Computed values

According to DFT-PBEsol, a S_N center in H4FeNBr3 [P6_3] (1 out of 4) has a density of states within about 0.4 eV of the Fermi level of 0.191 states/eV per atom, a spin polarisation near the Fermi level of -99.83 %, a net spin moment of the cell of 15 μB and a largest spin moment on one atom of 3.339 μB.